{"compound": "C12H16I3KMnO15", "space_group": "P1", "method": "r²SCAN+U+rVV10", "nearest neighbours (I–I) [Å]": 2.87}
{"compound": "cubic Ti3Te", "space_group": "Pm-3m", "method": "r²SCAN", "unscreened plasma energy of free electrons [eV]": 2.99, "lowest plasmon [eV]": 17.75, "plasmonic quality −ε1/ε2 at 633 nm": 0.07, "sunlight absorbed by an opaque piece [%]": 42, "daylight through a 10 nm film [%]": 22, "mean interband ε2 from 800 to 2500 nm": 38}